First-principles data

Within harmonic transition-state theory on RPBE//rev-vdW-DF2, the decomposition SiClN(CH$_{3}$)$_{2}$* → SiN(CH$_{3}$)$_{2}$* + Cl* over Si-terminated IrSi(011), indexed with b < a < c is found to have a log10(k$_{f}$/s⁻¹) at 200 °C of 3.5, a log10(k$_{f}$/s⁻¹) at 300 °C of 5.1, a log10(k$_{f}$/s⁻¹) at 400 °C of 6.2 and a log10 of the reverse rate coefficient in s⁻¹ per surface site at 300 °C, for unit coverages of the reacting species of 7.5.